DFT results

* F-43m CdS(100) on F-43m CuI(100), fit 2: r²SCAN+rVV10 work of separation 1.42 J m-2, d_min (film–substrate) 2.22 angstrom, interfacial dipole energy 0.191 eV